Calculated properties

[HSE06 (partly with r²SCAN force constants) + T-matrix and Boltzmann transport] alpha-Al2O3, interstitial H atom, charge -1, no free-carrier scattering, 1e20 defects/cm³, 300 K, relaxation-time approximation (remark: the same calculation in r2SCAN missed its lab check on dopants that give free carriers; the defect's scattering is probably a little low): phonon frequency (below which 50% of the heat is carried) = 4.4 THz, phonon mean free path (below which 50% of the heat is carried) = 61 nm
[PBEsol (partly with r²SCAN force constants) + T-matrix and Boltzmann transport] 3C-CSi in #216, C-site Ge, charge +2, 2 unpaired electrons, no free-carrier scattering, 1e20 defects/cm³, 300 K, relaxation-time approximation (remark: the same calculation in r2SCAN missed its lab check on dopants that give free carriers; the defect's scattering is probably a little low; leaves out scattering by the defect's spin or reorientation; may not be converged in the phonon mesh; rough, as its electronic state depends on the k-points): phonon frequency (below which 50% of the heat is carried) = 1.9 THz, phonon mean free path (below which 50% of the heat is carried) = 2100 nm
[HSE06 (partly with r²SCAN force constants) + T-matrix and Boltzmann transport] OZn, Zn-site Mg, neutral, 1e20 defects/cm³, 300 K, relaxation-time approximation (remark: the same calculation in r2SCAN missed its lab check): phonon frequency (below which 50% of the heat is carried) = 2.0 THz, phonon mean free path (below which 50% of the heat is carried) = 180 nm
[PBEsol (partly with r²SCAN force constants) + T-matrix and Boltzmann transport] GaN, Ga-site Ir, charge +2, no free-carrier scattering, 1e20 defects/cm³, 300 K, relaxation-time approximation (remark: the same calculation in r2SCAN missed its lab check on dopants that give free carriers; the defect's scattering is probably a little low; from a small supercell, whose images affect the defect strongly): phonon frequency (below which 50% of the heat is carried) = 1.7 THz, phonon mean free path (below which 50% of the heat is carried) = 500 nm
[HSE06 (partly with r²SCAN force constants) + T-matrix and Boltzmann transport] Ge, Br on a lattice site, charge +1, no free-carrier scattering, 1e20 defects/cm³, 300 K, relaxation-time approximation (remark: the same calculation in r2SCAN missed its lab check on dopants that give free carriers; rough, as its electronic state depends on the k-points; rough, as an atom is too loosely held to be harmonic): phonon frequency (below which 50% of the heat is carried) = 0.86 THz, phonon mean free path (below which 50% of the heat is carried) = 950 nm
[HSE06 (partly with r²SCAN force constants) + T-matrix and Boltzmann transport] c-BN, N-site Si, charge -1, no free-carrier scattering, 1e20 defects/cm³, 300 K, relaxation-time approximation (remark: the same calculation in r2SCAN missed its lab check on dopants that give free carriers; the defect's scattering is probably a little low): phonon frequency (below which 50% of the heat is carried) = 7.3 THz, phonon mean free path (below which 50% of the heat is carried) = 500 nm
[r²SCAN + T-matrix and Boltzmann transport] GaInO4Zn in #160, O vacancy, ordered model, (3 Ga + 1 Zn)-coordinated O site, neutral, 1e20 defects/cm³, 300 K, relaxation-time approximation (remark: this method missed its lab check; the real, disordered material conducts heat much less well; a lower structure may have been missed; this charge state may not be the stable one): phonon frequency (below which 50% of the heat is carried) = 1.5 THz, phonon mean free path (below which 50% of the heat is carried) = 250 nm
[r²SCAN + T-matrix and Boltzmann transport] α-Ga2O3, Ga-site Y, neutral, 1e20 defects/cm³, 300 K, relaxation-time approximation (remark: this method missed its lab check): phonon frequency (below which 50% of the heat is carried) = 2.5 THz, phonon mean free path (below which 50% of the heat is carried) = 61 nm
[PBEsol (partly with r²SCAN force constants) + T-matrix and Boltzmann transport] AlSb, Al-site Ge, charge +1, no free-carrier scattering, 1e20 defects/cm³, 300 K, relaxation-time approximation (remark: the same calculation in r2SCAN missed its lab check on dopants that give free carriers; the defect's scattering is probably a little low): phonon frequency (below which 50% of the heat is carried) = 1.2 THz, phonon mean free path (below which 50% of the heat is carried) = 450 nm
[PBEsol (partly with r²SCAN force constants) + T-matrix and Boltzmann transport] C in Fd-3m, H on C's site, neutral, 1 unpaired electron, H relaxed off the site, 1e20 defects/cm³, 300 K, relaxation-time approximation (remark: the same calculation in r2SCAN missed its lab check; leaves out scattering by the defect's spin or reorientation; from a small supercell, whose images affect the defect strongly): phonon frequency (below which 50% of the heat is carried) = 5.4 THz, phonon mean free path (below which 50% of the heat is carried) = 930 nm
[r²SCAN + T-matrix and Boltzmann transport] zinc-blende InAs in F-43m, Te on As's site, charge +1, no free-carrier scattering, 1e20 defects/cm³, 300 K, relaxation-time approximation (remark: this method missed its lab check on dopants that give free carriers; the defect's scattering is probably a little low; the host's gap nearly or wholly closes in this functional): phonon frequency (below which 50% of the heat is carried) = 0.97 THz, phonon mean free path (below which 50% of the heat is carried) = 360 nm
[HSE06 (partly with r²SCAN force constants) + T-matrix and Boltzmann transport] beta-N4Si3, Si-site La, charge -1, La relaxed off the site, like an interstitial beside a vacancy, no free-carrier scattering, 1e20 defects/cm³, 300 K, relaxation-time approximation (remark: the same calculation in r2SCAN missed its lab check on dopants that give free carriers; the defect's scattering is probably a little low; this method makes the pure crystal's conductivity far too high): phonon frequency (below which 50% of the heat is carried) = 3.9 THz, phonon mean free path (below which 50% of the heat is carried) = 100 nm
[HSE06 (partly with r²SCAN force constants) + T-matrix and Boltzmann transport] wurtzite AlN in P63mc, Sb on Al's site, charge -2, no free-carrier scattering, 1e20 defects/cm³, 300 K, relaxation-time approximation (remark: the same calculation in r2SCAN missed its lab check on dopants that give free carriers; the defect's scattering is probably a little low; from a small supercell, whose images affect the defect strongly): phonon frequency (below which 50% of the heat is carried) = 5.8 THz, phonon mean free path (below which 50% of the heat is carried) = 40 nm
[PBEsol (partly with r²SCAN force constants) + T-matrix and Boltzmann transport] zinc-blende GaP in F-43m, B on P's site, charge -2, no free-carrier scattering, 1e20 defects/cm³, 300 K, relaxation-time approximation (remark: the same calculation in r2SCAN missed its lab check on dopants that give free carriers; the defect's scattering is probably a little low): phonon frequency (below which 50% of the heat is carried) = 1.8 THz, phonon mean free path (below which 50% of the heat is carried) = 740 nm
[HSE06 (partly with r²SCAN force constants) + T-matrix and Boltzmann transport] zinc-blende GeSi in #216, Ge-site Br, ordered model, charge +1, no free-carrier scattering, 1e20 defects/cm³, 300 K, relaxation-time approximation (remark: the same calculation in r2SCAN missed its lab check on dopants that give free carriers; rough, as its electronic state depends on the k-points; the real, disordered material conducts heat much less well; rough, as an atom is too loosely held to be harmonic): phonon frequency (below which 50% of the heat is carried) = 1.2 THz, phonon mean free path (below which 50% of the heat is carried) = 780 nm
[r²SCAN + T-matrix and Boltzmann transport] Si, vanadium on a lattice site, charge -1, 2 unpaired electrons, no free-carrier scattering, 1e20 defects/cm³, 300 K, relaxation-time approximation (remark: this method missed its lab check on dopants that give free carriers; leaves out scattering by the defect's spin or reorientation): phonon frequency (below which 50% of the heat is carried) = 1.7 THz, phonon mean free path (below which 50% of the heat is carried) = 1400 nm